Calculated properties

Calculations on Fm-3m Pt(111) on Pmn21 Cu2HgSiS4(010) with r²SCAN+rVV10 (remark: this method failed a lab check: work of separation) yield a work per unit area to separate the interface into two free surfaces of 1.48 J/m².
Calculations on FeGa3(101) with a TiN(100) overlayer, fit 2 with r²SCAN+rVV10 yield a shortest film–substrate distance of 1.81 Å and an interfacial dipole shift of -1.34 eV.
With r²SCAN+rVV10 with HSE06 band edges, we obtain for the V2AlC(10-10)/CaGa2As2(11-20) contact (remark: this method failed a lab check: a barrier's change between two metals on one substrate) a Schottky barrier Φn of 0.882 eV and a Schottky barrier Φp of -0.479 eV.
Calculations on ZnSnP2(100) with a CaTiO3(010) overlayer with r²SCAN+rVV10 yield a work per unit area to separate the interface into two free surfaces of 0.608 J/m², a shortest film–substrate distance of 1.59 Å and an interfacial dipole shift of -0.617 eV.
With r²SCAN+rVV10 with HSE06 band edges, we obtain for Fm-3m LiCl(100) on I41/a CaZnF4(001) a VBO (LiCl relative to CaZnF4) of 2.11 eV and a CBO (LiCl relative to CaZnF4) of 2.18 eV.
With r²SCAN+rVV10, we obtain for Sr2Sn(001) with a CuAl2(101) overlayer (remark: this method failed a lab check: work of separation) a work per unit area to separate the interface into two free surfaces of 1.52 J/m².
With r²SCAN+rVV10 with HSE06 band edges, we obtain for the W(110)/Mg-ended KMgF3(001) (cubic perovskite type) interface a Schottky barrier Φn of 4.30 eV.
Calculations on RuGa2(010) with a TaO2(100) overlayer with r²SCAN+rVV10 yield a shortest film–substrate distance of 2.04 Å and an interfacial dipole shift of 0.261 eV.
Calculations on CaCl2(100) with a LiNbO3(11-20) overlayer with r²SCAN+rVV10 yield a work per unit area to separate the interface into two free surfaces of 0.948 J/m², a shortest film–substrate distance of 2.27 Å and an interfacial dipole shift of -1.66 eV.
Calculations on molybdenum silicide (MoSi) (P213) with r²SCAN yield a formation energy of -0.3 eV atom⁻¹.
With r²SCAN+rVV10, we obtain for AlP(110) with an InGaP2(112) [zincblende (110)] overlayer a work per unit area to separate the interface into two free surfaces of 2.10 J/m², a shortest film–substrate distance of 2.35 Å and an interfacial dipole shift of -0.0664 eV.
With r²SCAN+rVV10, we obtain for Im-3m Ta(110) on Fm-3m BaO(100) a shortest film–substrate distance of 2.00 Å and an interfacial dipole shift of 4.02 eV.